When MoWO6 [Pmm2, no. 25] is calculated with vdW-DF2, the total energy minus that of the Pmma configuration in which 67% of pairs are unlike is -0.906 meV/atom.